When bis(ethylcyclopentadienyl)ruthenium adsorbed on a full inhibitor layer of (dimethylamino)trimethylsilane (bound by SiMe3(NMe2) → SiC5H14N* + ½ H2; 0.9 per nm²) on adsorbate-free (010) face of NiSi (Miller indices referred to the Pnma cell with b shortest) (in-plane cell area 1.13 nm², pressure of the gas 10 Pa) is calculated with transition-state theory on optB88-vdW//r2SCAN+rVV10 (remark: not checked against measurements; the slab has a lower form; with estimated vibrations), the log10 of the equilibrium fractional coverage by the intact molecule at 250 °C, ignoring reactions is -1.4.

When HfCl4 adsorbed on a full inhibitor layer of benzotriazole (bound by benzotriazole + OH* → C6H4N3* + H2O; 4.2 per nm²), less one molecule per cell, on amorphous HfO2 with 6.7 OH per nm² (1.19 nm² cell, gas at 10 Pa) is calculated with transition-state theory on rev-vdW-DF2//r2SCAN+rVV10 (remark: not checked against measurements; it binds more strongly between the inhibitors; one patch of a glass that a learned potential made; rates may be too high at low temperature; with estimated vibrations), the log10 of the equilibrium fractional coverage by the intact molecule at 250 °C, ignoring reactions is -6.5.

When tetrakis(tert-butoxo)hafnium adsorbed on TiN(111) surface with 1 ML of NH at the lattice positions of the next N layer (in-plane cell area 1.47 nm², pressure of the gas 10 Pa) is calculated with transition-state theory on rev-vdW-DF2//r2SCAN+rVV10 (remark: not checked against measurements), the log10 of the equilibrium fractional coverage by the intact molecule at 250 °C, ignoring reactions is -8.4.

We ran transition-state theory on r2SCAN+rVV10 on H2O adsorbed on a full inhibitor layer of butyltrihydroxysilane (bound by Si(nBu)(OH)3 + NH2* → SiC4H11O3* + NH3; 3.4 per nm²) on amorphous Si3N4 with 4.3 NH2 and 4.3 NH per nm² (1.16 nm² cell, gas at 10 Pa) (remark: this method missed its lab check on layers' densities and losses; one patch of a glass that a learned potential made; the slab has a lower form) and found that its log10 of the equilibrium fractional coverage by the intact molecule at 250 °C, ignoring reactions is -7.4.

We ran transition-state theory on r2SCAN+rVV10 on bis(acetylacetonato)dicarbonylruthenium adsorbed on a full inhibitor layer of acetylacetone (enol) (bound by Hacac → C5H7O2* + ½ H2; 2.5 per nm²), less one molecule per cell, on clean ruthenium (0001) surface (in-plane cell area 1.57 nm², pressure of the gas 10 Pa) (remark: not checked against measurements; with estimated vibrations) and found that its log10 of the equilibrium fractional coverage by the intact molecule at 250 °C, ignoring reactions is 0.0.

When (cyclopentadienyl)tris(dimethylamido)hafnium adsorbed on non-crystalline InGaZnO4 with 6.9 surface OH groups per square nanometer (in-plane cell area 1.16 nm², pressure of the gas 10 Pa) is calculated with transition-state theory on HSE06-D3(BJ)//r2SCAN+rVV10 (remark: not checked against measurements; one patch of a glass that a learned potential made; the slab has a lower form), the log10 of the equilibrium fractional coverage by the intact molecule at 250 °C, ignoring reactions is 0.0.

We ran transition-state theory on ωB97M-V//r2SCAN+rVV10 on bis(acetylacetonato)dioxomolybdenum adsorbed on a full inhibitor layer of acetic acid (bound by AcOH + OH* → C2H3O2* + H2O; 5.4 per nm²) on amorphous Al2O3 with 7.2 OH per nm² (1.11 nm² cell, gas at 10 Pa) (remark: not checked against measurements; crowded by its periodic images; one patch of a glass that a learned potential made; the reference layer relaxed to a lower form; the slab has a lower form; with estimated vibrations) and found that its log10 of the equilibrium fractional coverage by the intact molecule at 250 °C, ignoring reactions is -5.1.

We ran transition-state theory on rev-vdW-DF2//r2SCAN+rVV10 on dicobalt hexacarbonyl tert-butylacetylene adsorbed on a full inhibitor layer of aniline (bound by aniline → C6H6N* + ½ H2; 5.4 per nm²), less one molecule per cell, on bare Cu(111) (1.48 nm² cell, gas at 10 Pa) (remark: not checked against measurements; with estimated vibrations) and found that its log10 of the equilibrium fractional coverage by the intact molecule at 250 °C, ignoring reactions is -8.8.

When HfCl4 adsorbed on (110) face of silicon in which every outermost atom carries one hydrogen atom (in-plane cell area 1.25 nm², pressure of the gas 10 Pa) is calculated with transition-state theory on r2SCAN+rVV10 (remark: not checked against measurements), the log10 of the equilibrium fractional coverage by the intact molecule at 250 °C, ignoring reactions is -9.5.

We ran transition-state theory on optB88-vdW//r2SCAN+rVV10 on H2 adsorbed on a full inhibitor layer of aniline (bound by aniline → C6H6N* + H*; 1.4 per nm²) on dried amorphous SiO2 with 1.4 × 10¹⁴ free OH/cm² and strained, exposed surface Si (in-plane cell area 1.45 nm², pressure of the gas 10 Pa) (remark: r2SCAN+rVV10 missed its lab check on layers' densities and losses; one patch of a glass that a learned potential made; the slab has a lower form) and found that its log10 of the equilibrium fractional coverage by the intact molecule at 250 °C, ignoring reactions is -7.8.

We ran transition-state theory on r2SCAN+rVV10 on HfCl4 adsorbed on a full inhibitor layer of (dimethylamino)dimethyl(3,3,3-trifluoropropyl)silane (bound by SiMe2(C2H4CF3)(NMe2) → SiC6H13NF3* + CH3*; 1.3 per nm²), less one molecule per cell, on clean tungsten (110) surface (in-plane cell area 1.48 nm², pressure of the gas 10 Pa) (remark: not checked against measurements; with estimated vibrations) and found that its log10 of the equilibrium fractional coverage by the intact molecule at 250 °C, ignoring reactions is 0.0.

We ran transition-state theory on optB88-vdW//r2SCAN+rVV10 on dicarbonyl(cyclopentadienyl)cobalt adsorbed on a full inhibitor layer of butanethiol (bound by BuSH → C4H9S* + ½ H2; 6.1 per nm²) on bare Co(0001) (1.47 nm² cell, gas at 10 Pa) (remark: not checked against measurements; with estimated vibrations) and found that its log10 of the equilibrium fractional coverage by the intact molecule at 250 °C, ignoring reactions is -9.6.

We ran transition-state theory on rev-vdW-DF2//r2SCAN+rVV10 on ethanol adsorbed on (0001) surface of wurtzite CoO bearing 5.7 bridging OH groups per square nanometre, representing cobalt native oxide (in-plane cell area 1.40 nm², pressure of the gas 10 Pa) (remark: not checked against measurements; includes a rearrangement of the surface; this method nearly closes the oxide's gap) and found that its log10 of the equilibrium fractional coverage by the intact molecule at 250 °C, ignoring reactions is -2.3.

We ran transition-state theory on optB88-vdW//r2SCAN+rVV10 on bis(ethylbenzene)molybdenum adsorbed on clean TiSi2(001) with the C54 structure (in-plane cell area 1.57 nm², pressure of the gas 10 Pa) (remark: not checked against measurements; a structure isn't fully relaxed; the adsorbed molecule has a nearly broken bond; the slab has a lower form) and found that its log10 of the equilibrium fractional coverage by the intact molecule at 250 °C, ignoring reactions is 0.0.

We ran transition-state theory on r2SCAN+rVV10 on bis(ethylcyclopentadienyl)ruthenium adsorbed on pristine (100) surface of TiC (in-plane cell area 1.21 nm², pressure of the gas 10 Pa) (remark: not checked against measurements) and found that its log10 of the equilibrium fractional coverage by the intact molecule at 250 °C, ignoring reactions is -5.0.

We ran transition-state theory on rev-vdW-DF2//r2SCAN+rVV10 on HfCl4 adsorbed on a full inhibitor layer of (dimethylamino)trimethylsilane (bound by SiMe3(NMe2) → SiC5H14N* + ½ H2; 1.9 per nm²) on clean distorted cubic-phase TaN(100) (in-plane cell area 1.54 nm², pressure of the gas 10 Pa) (remark: not checked against measurements; its electronic state is in doubt; the ideal slab's distortion is peculiar to this cell; with estimated vibrations) and found that its log10 of the equilibrium fractional coverage by the intact molecule at 250 °C, ignoring reactions is 0.0.